According to r2SCAN+rVV10 shifted to the HSE06 gap, Rb5Br4F (space group I4) has a long-wavelength index of refraction of 1.58, an ion-clamped dielectric constant of 2.51, a RI at 589 nm of 1.60, a birefringence in the long-wavelength limit of 0.000, an optical birefringence at 589 nm of 0.000 and an Abbe's number of 41. At the r2SCAN shifted to the HSE06 gap level, HgP2 (space group Pna21) shows a long-wavelength index of refraction of 3.28, an ion-clamped dielectric constant of 10.8, a RI at 589 nm of 4.15, a birefringence in the long-wavelength limit of 0.035, an optical birefringence at 589 nm of 0.215 and a direct absorption edge (α = 1 μm⁻¹) of 2.13 eV. At the r2SCAN+U shifted to the HSE06 gap level, Co6OF11 (space group P1) shows a long-wavelength index of refraction of 1.67, an ion-clamped dielectric constant of 2.80, a RI at 589 nm of 1.74, a birefringence in the long-wavelength limit of 0.240, an optical birefringence at 589 nm of 0.349 and an Abbe's number of 9.7. At the r2SCAN+rVV10 shifted to the HSE06 gap level, RhTeI (space group P21/m) shows a long-wavelength index of refraction of 3.59, an ion-clamped dielectric constant of 12.9, a RI at 589 nm of 4.33, a birefringence in the long-wavelength limit of 0.516, an optical birefringence at 589 nm of 1.540 and a direct absorption edge (α = 1 μm⁻¹) of 1.43 eV. At the r2SCAN+rVV10 shifted to the HSE06 gap level, RbSrBr2Cl (space group Cmcm) shows a long-wavelength index of refraction of 1.68, an ion-clamped dielectric constant of 2.83, a RI at 589 nm of 1.71, a birefringence in the long-wavelength limit of 0.024, an optical birefringence at 589 nm of 0.027 and an Abbe's number of 40. According to r2SCAN shifted to the HSE06 gap, Ba2CaWO6 (space group R-3) has a long-wavelength index of refraction of 2.05, an ion-clamped dielectric constant of 4.20, a RI at 589 nm of 2.10, a birefringence in the long-wavelength limit of 0.007, an optical birefringence at 589 nm of 0.007 and an Abbe's number of 28. According to r2SCAN shifted to the HSE06 gap, NaNb13O33 (space group C2/m) has a long-wavelength index of refraction of 2.15, an ion-clamped dielectric constant of 4.61, a RI at 589 nm of 2.22, a birefringence in the long-wavelength limit of 0.078, an optical birefringence at 589 nm of 0.091 and an Abbe's number of 21. At the r2SCAN+rVV10 shifted to the HSE06 gap level, PtH2Br4 (space group P-1) shows a long-wavelength index of refraction of 2.09, an ion-clamped dielectric constant of 4.37, a RI at 589 nm of 2.17, a birefringence in the long-wavelength limit of 0.301, an optical birefringence at 589 nm of 0.336 and an Abbe's number of 17. According to r2SCAN+rVV10 shifted to the HSE06 gap, Cs2HoYSe4 (space group P2/m) has a long-wavelength index of refraction of 2.28, an ion-clamped dielectric constant of 5.20, a RI at 589 nm of 2.42, a birefringence in the long-wavelength limit of 0.064, an optical birefringence at 589 nm of 0.090 and a direct absorption edge (α = 1 μm⁻¹) of 3.32 eV. At the r2SCAN+rVV10 shifted to the HSE06 gap level, HgPSe2S (space group P-1) shows a long-wavelength index of refraction of 2.68, an ion-clamped dielectric constant of 7.16, a RI at 589 nm of 2.93, a birefringence in the long-wavelength limit of 0.446, an optical birefringence at 589 nm of 0.527 and a direct absorption edge (α = 1 μm⁻¹) of 2.58 eV. At the r2SCAN shifted to the HSE06 gap level, NaScV2O7 (space group C2) shows a long-wavelength index of refraction of 1.99, an ion-clamped dielectric constant of 3.97, a RI at 589 nm of 2.05, a birefringence in the long-wavelength limit of 0.091, an optical birefringence at 589 nm of 0.096 and an Abbe's number of 22. According to r2SCAN+U shifted to the HSE06 gap, Li4CoPdO6 (space group C2) has a long-wavelength index of refraction of 2.46, an ion-clamped dielectric constant of 6.03, a RI at 589 nm of 2.65, a birefringence in the long-wavelength limit of 0.209, an optical birefringence at 589 nm of 0.265 and an Abbe's number of 8.3. According to r2SCAN shifted to the HSE06 gap, CsBC3BrF9 (space group P213) has a long-wavelength index of refraction of 1.48, an ion-clamped dielectric constant of 2.20, a RI at 589 nm of 1.49, an Abbe's number of 72, a direct absorption edge (α = 1 μm⁻¹) of 7.65 eV and a theoretical absorption onset relative to the band gap of 0.02 eV. At the r2SCAN shifted to the HSE06 gap level, LiSc2SbO6 (space group R3) shows a long-wavelength index of refraction of 1.91, an ion-clamped dielectric constant of 3.66, a RI at 589 nm of 1.94, a birefringence in the long-wavelength limit of 0.034, an optical birefringence at 589 nm of 0.035 and an Abbe's number of 41. At the r2SCAN+rVV10 shifted to the HSE06 gap level, SrAg2(CO3)2 (space group P-3) shows a long-wavelength index of refraction of 1.73, an ion-clamped dielectric constant of 2.99, a RI at 589 nm of 1.75, a birefringence in the long-wavelength limit of 0.119, an optical birefringence at 589 nm of 0.126 and an Abbe's number of 47. According to r2SCAN+rVV10 shifted to the HSE06 gap, Rb2NaTlCl6 (space group P21/c) has a long-wavelength index of refraction of 1.75, an ion-clamped dielectric constant of 3.05, a RI at 589 nm of 1.79, a birefringence in the long-wavelength limit of 0.002, an optical birefringence at 589 nm of 0.002 and an Abbe's number of 21.